Computed values

crystal & system & theory & remark & log10 of the rate constant from the adsorbed state in s⁻¹ at 250 °C \\
\hline
amorphous SiO2 with 4.1 OH per nm² & reaction OH* + APTES → C9H22NO3Si* + H2O (APTES = (3-aminopropyl)triethoxysilane), 1.45 nm² cell, gas at 10 Pa & transition-state theory on rev-vdW-DF2//r²SCAN+rVV10 & this method missed its lab check on sticking probabilities; a lower path may exist; one patch of a glass that a learned potential made; the slab has a lower form; with estimated vibrations & -2.9 \\
amorphous Si$_{3}$N$_{4}$, surface groups: 4.3 NH$_{2}$/nm² + 4.3 NH/nm² & reaction N-H* + Hf(MeCp)2Me2 → N-Hf(MeCp)2Me* + CH4 (Hf(MeCp)2Me2 = dimethylbis(methylcyclopentadienyl)hafnium) at a full inhibitor layer of acetic acid (bound by AcOH + NH2* → C2H3O2* + NH3; 4.3 per nm²), surface cell area 1.16 nm², p = 10 Pa & transition-state theory on rev-vdW-DF2//r²SCAN+rVV10 & not checked against measurements; its edge-sharing tetrahedra may be unusually reactive; one patch of a glass that a learned potential made; the slab has a lower form; with estimated vibrations & -14.2 \\
clean Ru(0001) surface & reaction Ru(tmm)(CO)3 → C7H5O3Ru* + H* (by C-H scission; Ru(tmm)(CO)3 = tricarbonyl(trimethylenemethane)ruthenium) at a full inhibitor layer of methanesulfonic acid (bound by MeSO3H → CH3SO3* + ½ H2; 5.7 per nm²), surface cell area 1.57 nm², p = 10 Pa & transition-state theory on optB88-vdW//r²SCAN+rVV10 & not checked against measurements; a higher saddle may lie on the way; an inhibitor lifts off the surface, over an unknown barrier; includes a rearrangement of the surface; the inhibitors move aside, over an unknown barrier; with estimated vibrations & -12.0 \\
amorphous HfO$_{2}$ with 6.7×10¹⁴ OH/cm² & reaction [C2H5S]* + HfCp(NMe2)3 → NMe2* + [C2H5S]Hf(C5H5)(NMe2)2 (HfCp(NMe2)3 = (cyclopentadienyl)tris(dimethylamido)hafnium) at a full inhibitor layer of ethanethiol (bound by EtSH + OH* → C2H5S* + H2O; 3.3 per nm²), surface cell area 1.19 nm², p = 10 Pa & transition-state theory on ωB97M-V//r²SCAN+rVV10 & not checked against measurements; an unconfirmed saddle; one patch of a glass that a learned potential made; with estimated vibrations & -1.6 \\
amorphous Al$_{2}$O$_{3}$ with 7.2×10¹⁴ OH/cm² & reaction O-H* + Mo(MeCp)(CO)2(NO) → O-Mo(CO)2(NO)* + MeCpH (Mo(MeCp)(CO)2(NO) = dicarbonyl(methylcyclopentadienyl)(nitrosyl)molybdenum) at a full inhibitor layer of aniline (bound by aniline + OH* → C6H6N* + H2O; 4.5 per nm²), less one molecule per cell,, surface cell area 1.11 nm², p = 10 Pa & transition-state theory on optB88-vdW//r²SCAN+rVV10 & not checked against measurements; from a constrained structure, not a true saddle; one patch of a glass that a learned potential made; the slab has a lower form; with estimated vibrations & -35.1 \\
clean W(110) surface & reaction HfCp(NMe2)3 → Hf(C5H5)(NMe2)2* + NMe2* (HfCp(NMe2)3 = (cyclopentadienyl)tris(dimethylamido)hafnium) at a full inhibitor layer of N,N-dimethylaniline (bound by PhNMe2 → C8H10N* + ½ H2; 2.0 per nm²), surface cell area 1.48 nm², p = 10 Pa & transition-state theory on rev-vdW-DF2//r²SCAN+rVV10 & not checked against measurements; from a constrained structure, not a true saddle; with estimated vibrations & -54.8 \\